Simulation summary

- MgGa2SiAs4 (I-42m): r2SCAN shear modulus 39 GPa, E-modulus 99 GPa
- Sc4Sn2N (I4/mmm), (001)-oriented surface: r2SCAN surface energy 0.68 J/m^2